A neutral vacant In site in tetragonal magnesium indium selenide [No. 111] (supercell size: 28 atoms, reference: pure elements) was studied in PET-OMat-S (machine-learned potential), where its defect formation energy equals 3.16 eV. Within DFT-r2SCAN, a (1 0 0)-oriented surface of tetragonal Pd4Cu5 [No. 139] (8.0 Å slab) is found to have an avg. NN distance rNN of 2.553 Å, a slab thickness between the outermost nuclei of 6.743 Å and a minimum atomic pair distance r_min of 2.449 Å. Within DFT-r2SCAN, orthorhombic SrSn5 [No. 71] is found to have a volume per atom of 29.5 Å^3/atom. Within DFT-r2SCAN, Ga4AlP3Sb2 [Cm] is found to have a volume per atom of 23.4 Å^3/atom. Within rVV10, In replacing Ag in monoclinic AgNCO [No. 11] (1 out of 8) is found to have a substitution energy of -0.58 eV. Within DFT-PBEsol, a (1 0 1)-oriented surface of tetragonal Ti5Ru4Al [No. 123] (12.0 Å slab) is found to have a work function φ of 3.86 eV. A sheet of Pt3TeS2Se3 [Cm] (1 layer) was studied in r2SCAN+D3(BJ), where its theoretical band gap Eg equals 1.42 eV. Si replacing Sn in orthorhombic Mg2SnGeN4 [No. 31] (1 out of 4) was studied in PET-OMat-S (machine-learned potential), where its substitution energy equals -2.59 eV. orthorhombic HfZrIr2Sn2 [No. 31] was studied in DFT-r2SCAN, where its near-Fermi-level density of states (DOS, window half-width ≈ 0.4 eV) equals 0.458 states/eV per atom and its formation energy referenced to the Pnma phases of HfIrSn and ZrIrSn equals 0.180 meV atom⁻¹. Within DFT (LDA), Zn replacing In (site 1 of 3) in tetragonal CoIn6 [No. 123] (1 out of 24) (remark: doubtful: it includes the strain energy of another functional's geometry) is found to have a substitution energy of 0.26 eV. Within BLYP, tetragonal La2Zn5Al3 [No. 115] is found to have a near-Fermi-level density of states (DOS, window half-width ≈ 0.4 eV) of 0.449 states/eV per atom. Within DFT-r2SCAN, the (0001) surface of Ni3Al [P63/mmc] (8.1 Å film) (remark: doubtful: it includes the strain energy of another functional's geometry) is found to have a surface energy of 2.11 J m-2.